Computed values

Task: estimate the scalar-relativistic LDA result for an isolated pair of neutral Ni and Pd atoms (lowest electronic state found, head-on collision, by centre-of-mass energy) (remark: not checked against measurements).
Answer: apsis of the collision at 1 eV 1.673 Å, apsis of the collision at 3 eV 1.607 Å, apsis of the collision at 10 eV 1.466 Å, apsis of the collision at 30 eV 1.278 Å, apsis of the collision at 100 eV 1.041 Å and apsis of the collision at 300 eV 0.818 Å

Task: estimate the HSE06 hybrid DFT result for Ni on C's site in C [Fd-3m] (charge +1, 1 unpaired electron) (remark: rough, as its spin state depends on the k-points; rough, as a distortion around the defect is nearly unstable).
Answer: on-site force constant of Ni along the softest direction 28.3 eV/Å², intermediate principal value of the onsite force-constant tensor Φ_ii of the nickel atom 28.3 eV/Å² and on-site force constant of Ni along the stiffest direction 41.7 eV/Å²

Task: estimate the r2SCAN meta-GGA result for Se-doped InAs (F-43m, 2.8×10²⁰ cm⁻³, 1.56% of As sites substituted) (periodic dopant array, charge state q = 0, cell fixed to the undoped r2SCAN+rVV10 lattice, no SOC) (remark: the same calculation in HSE06 missed its lab check).
Answer: calculated doping-induced band gap change between the host-like band edges -0.011 eV

Q: What does r2SCAN-D4//ωB97X-D3(BJ) give for dissociative electron capture by gaseous TiH₄ to give TiH₃⁻ and atomic hydrogen (remark: not checked against measurements)?
A: The 0 K thermochemical threshold energy is 1.29 eV.

Task: estimate the r2SCAN meta-GGA result for an N vacancy with added 2 F near the interface of Al2O3 on GaN(0001) (1.5 Å into the GaN from interface 1, the Ga face, (0001), of GaN against Al2O3) (remark: one site in one model; the defect moves or rebonds away from this site; includes a wider rearrangement of the stack; not checked against measurements).
Answer: binding energy of 2 F relative to free atoms (positive = bound), in charge state +1 before and after 8.85 eV, binding energy (positive if bound) relative to 2 free F atoms (Fermi level at the VBM of GaN) 7.11 eV, binding energy (positive if bound) relative to 2 free F atoms (Fermi level at mid-gap of GaN) 8.85 eV and binding energy (positive if bound) relative to 2 free F atoms (Fermi level at the CBM of GaN) 8.85 eV

Task: estimate the DFT-LDA result for wurtzite-phase GaN in which 4.17% vacancies on the cation sublattice are compensated by 4.17% vacancies on the nitrogen sublattice (zero stress, Ga₄₆N₄₆ supercell, homogeneous polarization switching via the layered hexagonal phase) (remark: not checked against measurements).
Answer: ferroelectric switching energy barrier 365.3 meV per formula unit and energy of the switched state relative to the initial state, with the dopant sites unchanged 0.1 meV per formula unit

Q: What does optB88-vdW//rev-vdW-DF2 give for the reaction Co(acac)2(g) + 2 SiH3Cl(g) → CoSi2(s) + 2 CH3CCH(g) + 2 HCHO(g) + 2 CO(g) + 3 H2(g) + 2 HCl(g) (acac: acetylacetonate) (remark: this method missed its lab check, putting depositions too far uphill)?
A: The electronic energy of reaction is 8.47 eV, the ΔG_rxn (200 °C, each gas at 1 bar) is 2.08 eV, the ΔG_rxn (300 °C, each gas at 1 bar) is 0.93 eV and the ΔG_rxn (400 °C, each gas at 1 bar) is -0.23 eV.

Q: What does r2SCAN meta-GGA give for an O atom (bonded to 1 Ga and 2 Zn; 3.70 Å from the defect) at an O vacancy holding one H (charge -1; as H on metal; the missing O was bonded to 1 In and 2 Ga; nearest metals Ga at 1.6 Å, In at 1.6 Å, Ga at 2.2 Å, In at 3.1 Å and Ga at 3.6 Å) in amorphous phase of InGaZnO₄ (3 K/ps quench) (remark: not checked against measurements; a learned potential made the glass; metals trap two of the electrons, and in HSE06 such forms are almost never as stable as charge +1; without the cell's charged background, about 0.2 eV higher per unit of positive charge; with the core hole its sign may differ)?
A: The O 1s XPS binding energy shift (initial-state approximation) referenced to the mean of all O sites in the defect-free film is -0.04 eV and the defect-induced initial-state shift in the O 1s binding energy of the same atom is -0.11 eV.

Task: estimate the transition-state theory on HSE06-D3(BJ)//r2SCAN+rVV10 with a ωB97M-V cluster correction result for the etch step (*O)2Si(CH3)2 + HF(g) + H2O(g) → (*O)2SiF(CH3) + CH4(g) + H2O(g) (HF replacing CH3, with H2O as the proton's relay) on amorphous SiO₂ with a surface Si-CH₃ density of 4.1 nm⁻² (cleavage of the 1.85 Å bond of the Si initially coordinated by O at 1.64 and 1.65 Å and C at 1.84 and 1.85 Å, cell area 1.45 nm²) (remark: r2SCAN+rVV10 missed its lab check on barriers; may include the release of crowding strain; one patch of a glass that a learned potential made; one site of one small amorphous model).
Answer: log₁₀[k(25 °C)/s⁻¹] for reaction from the adsorbed complex -25.2, log₁₀[k(250 °C)/s⁻¹] for reaction from the adsorbed complex -9.9 and log₁₀[k(600 °C)/s⁻¹] for reaction from the adsorbed complex -1.9

Task: estimate the RPBE result for the Mo adatom on Al-terminated A15 Mo3Al(210) (ideal cut, lowest-energy termination) (remark: not checked against measurements; this ideal face wouldn't be stable in equilibrium).
Answer: effective formation energy, measured from the perfectly stoichiometric bulk crystal at 300 °C 0.34 eV

Q: What does rev-vdW-DF2 give for F in place of one Si atom in the top plane of the Mo/Si-terminated tetragonal MoSi2(110) surface (F displaced from the lattice site after relaxation) (remark: this method missed its lab check on pure metals)?
A: The formation energy of substitutional F on the Si site relative to HF(g) − 1/2 H₂(g) and Si(s) is 0.07 eV and the energy change on moving the impurity to this site from an equivalent site 4.5 Å below the surface is -3.23 eV.

Task: estimate the ωB97M-V//ωB97X-D3(BJ) result for RuO₂F₂⁺ → RuOF₂⁺ + O (gas phase) (remark: not checked against measurements; unsure, as CCSD(T) disagrees; a ground state's spin is unsure).
Answer: dissociation energy (T = 0 K) 2.94 eV

Q: What does rev-vdW-DF2 give for cyclo[C(CH₃)(O)CHCHCHCH]* on Rh(111) (remark: this method missed its lab check)?
A: The energy of formation from CH₄(g), H₂O(g) and H₂(g) is 5.20 eV.

Q: What does rev-vdW-DF2 give for an R-type MoSi₂N₄ bilayer with AbBcBbA BcCaCcB stacking (site letters run upward, anions uppercase, doped between two symmetric gate electrodes, Fermi statistics at 300 K, nuclei fixed, step = V_above − V_below with each vacuum potential extrapolated to mid-height between the outermost atoms) (remark: the same calculation in r2SCAN+rVV10 missed its lab check)?
A: The potential step at an n-type carrier density of 3×10¹³ cm⁻² is 18.9 mV.

Task: estimate the HSE06 hybrid DFT result for interstitial F in α-GeSe [Pnma] (remark: this charge state isn't settled).
Answer: closest fluorine–germanium distance, charge state +1 1.75 Å and closest fluorine–germanium distance, charge state -1 1.80 Å

Task: estimate the rev-vdW-DF2 result for CH₂C(ads) → CHC(ads) + H(ads) on the Ir(111) surface.
Answer: transition-state C–H bond length for the bond being broken 1.60 Å, magnitude of the imaginary frequency at the transition state in the rigid-slab approximation 1003 cm-1, q_ads(TS), net Bader charge -0.40 e and zero-point energy contribution to the forward activation barrier -0.20 eV

Q: What does r2SCAN ΔSCF on r2SCAN+rVV10 geometries give for an O atom (in C4H10AlO; bonded to C and Al, and to W of the surface) of reacted AlMe2(OiPr) (split into C4H10AlO (on W) and CH3 (on W)) on bare W(110) (coverage 0.88 per nm²) (remark: not checked against measurements; other products may be lower)?
A: The core-level O 1s binding-energy shift (relative to O bonded to C and Al in gaseous AlMe2(OiPr), after adding the adsorbate-free surface's work function) is -0.29 eV, the initial-state part of the O 1s shift (relative to O bonded to C and Al in gaseous AlMe2(OiPr), after adding the adsorbate-free surface's work function) is 2.50 eV and the final-state (screening) part of the O 1s shift (relative to O bonded to C and Al in gaseous AlMe2(OiPr), after adding the adsorbate-free surface's work function) is -2.79 eV.

Q: What does optB86b-vdW on r2SCAN geometries give for vacancy-assisted Mo migration in Ti₂N [P4₂/mnm, tetragonal] (Ti-site substitutional–vacancy pair, vacancy also on the Ti site) (remark: not checked against measurements)?
A: The solute–vacancy binding enthalpy at 0 K (positive when the pair is bound) is 0.22 eV.

Task: estimate the LAK + Boltzmann transport with a constant mean free path result for Re₂BiO₆ [C2/c, monoclinic] (r2SCAN-relaxed structure, b < c < a) (remark: not checked against measurements).
Answer: transverse orbital magnetoresistance Δρ/ρ at Bλ = 100 T nm (averaged over three axes) 1.5 %, transverse orbital magnetoresistance Δρ/ρ at Bλ = 1000 T nm (averaged over three axes) 47 %, ordinary (orbital) longitudinal magnetoresistance averaged over three axes at a field–mean-free-path product of 100 T nm 0.68 % and ordinary (orbital) longitudinal magnetoresistance averaged over three axes at a field–mean-free-path product of 1000 T nm 16 %

Task: estimate the r2SCAN-D4//ωB97X-D3(BJ) result for an intermediate in the gas-phase formation of IrH₂Cl₃ from IrCl₃ and H₂ via oxidative addition (multiplicity = 3, bonds present: both old and new) (remark: not checked against measurements; strong spin-orbit coupling is left out).
Answer: enthalpy change from the free reactants at 298 K -76.5 kJ mol⁻¹

Task: estimate the DD-r2SCAN result for interstitial F in zinc-blende SiGe [F-43m] (an ordered alloy, net spin 0 μB at charge +1 and 1 μB at charge 0) (remark: the same atoms are lower as another defect; one charge is never the lowest (negative U); such values missed their lab check).
Answer: vertical emission energy for radiative capture of an electron by the defect in charge state +1 0.12 eV, E_opt (vertical), electron photoionization to the conduction band from charge 0 0.63 eV, E_em for hole capture at q = 0 (vertical, if radiative) 0.47 eV and vertical photoionization energy for hole emission from charge state +1 0.98 eV

Q: What does RPBE on rescaled r2SCAN geometries give for a free-standing 0.63 nm thick (110) film of RhAl [Pm-3m] (3 atomic layers, with 8 O atoms/nm² adsorbed in an ordered layer on the top face) (remark: this method missed its lab check on elements' work functions)?
A: The average work function of the top and bottom surfaces is 5.18 eV.

Task: estimate the ωB97X-D3(BJ) result for gaseous AlH(PH3)⁺ (doublet, cation of: hydrido(phosphine)aluminium).
Answer: zero-point energy E_ZP 0.894 eV, lowest normal-mode frequency (harmonic) 66 cm-1 and highest harmonic frequency 2558 cm-1

Q: What does LAK ΔSCF on r2SCAN geometries give for an O atom (of a hydroxyl; neighbours Ga at 1.94 Å (which has 4 O), Zn at 2.06 Å (4 O); H at 0.972 Å; 0.97 Å from the defect) at interstitial H (charge +1; as a hydroxyl; nearest metals Ga at 2.4 Å, Zn at 2.7 Å, Zn at 2.8 Å, Zn at 2.9 Å and Ga at 3.0 Å) in amorphous InGaZnO_x (In/Ga/Zn molar ratio 3/1/1) (remark: a learned potential made the glass; without the cell's charged background, about 0.2 eV higher per unit of positive charge)?
A: The ΔBE(O 1s) relative to the O mean in the defect-free film is 2.03 eV.